Computed values

compound  space group  case  theory  remark  result
Au1 I2 Rb3  I4/mmm, #139  neutral H_i, 30-atom cell  HSE06  -  computed largest energy gap near the Fermi level 1.685 eV; computed HOMO-LUMO gap 1.685 eV; total magnetization of the cell 1 μB; maximum atom-resolved spin moment 0.119 μB
TaNbSi2P2  P4mm  -  HSE06  -  N(E) within ~0.4 eV of EF 0.182 states/eV per atom
(010)-oriented Pb3 S2 Se1 surface  C2/c, #15  12.7 Å film  HSE06  -  electron affinity 3.31 eV
Nb2RuCo3  P63/mmc  (10-10) surface, 4.1 Å film  PBEsol  -  magnetization M 0.14 Bohr magnetons per atom
C5 Nb1 Zr4  R-3m, #166  -  r2SCAN  -  unit-cell parameter a 3.295 Å; length of lattice vector c 40.42 Å
Be1 Hg3 S1 Te3  Pm, #6  -  PET-OMat-S (machine-learned potential)  -  max. Γ phonon freq. (computed cell) 472.8 cm⁻¹; enthalpy of mixing ΔH_mix from the Amm2 end members BeHg3Te4 and BeHg3S4 19.68 meV/atom
ordered In0.5Ga0.5P0.5Sb0.5  I2_12_12_1, #24  neutral Sb_P, 32-atom cell  LDA  -  computed HOMO-LUMO gap 0.032 eV
(110)-oriented Lu2 O5 Zr1 surface  Cmcm, #63  7.6 Å film  PBEsol  -  computed energy gap 3.64 eV
Ag3 Cl4 Li1  I-42m, #121  -  HSE06  -  lowest photon energy hν with α ≥ 10 μm⁻¹ 5.602 eV; reflectivity at 589 nm 7.239 %; real part of the complex refractive index at 589 nm 1.736; extinction coefficient at 589 nm 0.000; real part of the complex refractive index at 193 nm 1.929; extinction coefficient at 193 nm 0.244
In2 P2 Sr1  R-3m, #166  Sn_P, 1 in 14  r2SCAN  -  unit-cell parameter a 4.176 Å; length of lattice vector c 26.75 Å; average nearest-neighbor distance at the 3-coordinate dopant site 2.769 Å; change in average atomic volume 1.866 %
monoclinic AlNbO4  -  -  evGW0@r²SCAN  -  computed energy gap 6.00 eV
CaMgMo2O8  P2  -  TM  doubtful: it includes the strain energy of another functional's geometry  enthalpy of mixing ΔH_mix from the P2/c end members MgMoO4 and CaMoO4 44.48 meV/atom